DFT results

Compound & Functional & Isotropic shear modulus μ (Hill approximation) [GPa] & VRH-averaged elastic modulus E [GPa] & c$_{11}$ [GPa] & c$_{12}$ [GPa] & c$_{44}$ [GPa] & Poisson's ratio (Hill) \\
\hline
C15 HfNi$_{2}$ & PET-OMat-S (machine-learned potential) & 69.87 & 184.8 & 248.3 & 136.3 & 80.99 & 0.323 \\